DFT results

Br17Ca3Ge3Na6Se in P1
functional: HSE06
a: 7.323 Å
unit-cell edge length b: 7.338 Å
length of lattice vector c: 19.67 Å

In5Ga2P6As in R3m, Al substituting for Ga (next to 4 P), 1 in 6
functional: HISS
calculated largest spacing between adjacent energy levels near the Fermi level: 1.420 eV
calculated gap between the highest occupied and lowest unoccupied levels: 1.420 eV

MnO8Pt3, Sb(Pt) defect in a sheet, 1 out of 9
functional: r²SCAN
a: 6.124 Å
thickness between the outermost atoms: 1.978 Å
avg. dopant–NN distance (6 neighbors): 2.017 Å
ΔA_atom/A_atom: 0.935 %

(110)-oriented CGe4 surface in C2/m, film 14.4 angstroms in thickness
functional: PET-OMat-S (machine-learned potential)
surface energy: 0.76 J/m2

(11-20)-oriented F2TlV surface in R-3m, film 9.8 angstroms in thickness
functional: GGA-PBEsol
total magnetic moment per atom: 0.75 μB per atom

Sc3RuAl3Sn2 in P-62m
functional: GGA-PBEsol
E_f: -0.66 eV/atom

AgCa6Pd5, (010) film, slab thickness ca. 15 Å, Miller indices {110} in the underlying cubic lattice, La substitution at the outermost Ca positions
functional: HSE06
vacuum work function: 2.71 eV

Y5AgSe3S in Cm
functional: r²SCAN
DOS within ~0.4 eV of EF: 0.467 states/eV per atom
enthalpy of mixing ΔH_mix from the C2/m end members Y5AgSe4 and Y5AgS4: 3.929 meV atom⁻¹

(110)-oriented Mo6Nb2W3 surface in C2/m, film 8.8 angstroms in thickness
functional: r²SCAN
surface energy: 3.17 J/m2

CaFeNiSi2 in I-4m2, (100) surface, 9.7 Å film
functional: r²SCAN
remark: doubtful
DOS within ~0.2 eV of EF: 0.487 states/eV per atom
spin polarization near the Fermi level: -3.08 %
maximum site-projected spin moment: 2.483 Bohr magnetons

Mg4MnN8Ta3 in R-3m, neutral Mg(Ta) defect, vs. pure elements, 32 atoms/cell
functional: HSE06
remark: doubtful: it includes the strain energy of another functional's geometry
E_f: 1.08 eV

Ag2Cu2O6Te, (010) film, with a thickness of about 9 Å, orientation given in the ordered crystal's own axes
functional: GGA-PBEsol
remark: not the ground state
maximum site-projected spin moment: 0.588 Bohr magnetons

Al5Mo in R-3c, Zn(Mo) defect, x_Zn = 12.5%
functional: LDA
DOS within ~0.4 eV of EF: 0.328 states/eV per atom

Ba3CrO5 in I4/mcm, neutral Va(Ba) defect (8-fold site), 36-atom host supercell
functional: EV93
net spin magnetic moment per cell: 6.012 Bohr magnetons
maximum site-projected spin moment: 1.476 Bohr magnetons

Ba4Ca5Sr4 in P-1, neutral Ca(Ba) defect, vs. pure elements, 26 atoms/cell
functional: PET-OMat-S (machine-learned potential)
E_f: 0.03 eV

Ta2Fe3Sn in P63/mmc, neutral Ta vacancy, 36-atom cell
functional: mBEEF
DOS within ~0.4 eV of EF: 0.813 states/eV per atom
spin polarization near the Fermi level: 22.23 %
net spin magnetic moment per cell: 33.49 Bohr magnetons
maximum site-projected spin moment: 2.216 Bohr magnetons

Zn4S2SeTe in P-4m2, P substituting for S, 1 in 8
functional: r²SCAN
ΔE_sub: 2.00 eV

HfZrCN in P3m1
functional: HSE06
E_f: -1.47 eV/atom

Rh5Ge3 in Pbam, (100) surface, 10.8 Å film
functional: HSE06
vacuum work function: 4.53 eV

Li2Se4SnSr in I-42m, Cd(Li) defect, 1 out of 8
functional: LDA
calculated largest spacing between adjacent energy levels near the Fermi level: 1.365 eV
calculated gap between the highest occupied and lowest unoccupied levels: 0.000 eV

BaIn6Pt4 in P-6m2, Al(In) defect (12-fold site), 1 out of 18
functional: optB88-vdW
remark: doubtful: it includes the strain energy of another functional's geometry
ΔE_sub: -0.40 eV

SrRuCoO6 in P312, neutral Ru interstitial, 27-atom cell
functional: AM05
remark: doubtful: the moment doesn't fit the electron count, so bands are partly filled on this k-mesh
net spin magnetic moment per cell: 2.856 Bohr magnetons
maximum site-projected spin moment: 1.290 Bohr magnetons

ordered In0.75Ga0.125Al0.125N in Cm, neutral Va(In) defect (site 2 of 6), vs. pure elements, 32 atoms/cell
functional: HSE06
remark: doubtful: it includes the strain energy of another functional's geometry
E_f: 6.15 eV

Hf2MoSi2Ta in Pmc2_1, neutral Ta(i) defect, vs. pure elements, 24 atoms/cell
functional: PET-OMAD-S (machine-learned potential)
E_f: 6.77 eV